DFT results

Within HSE06, tetragonal K$_3$OBr [P4/mbm] is found to have a volume of 28.4 Å³/atom.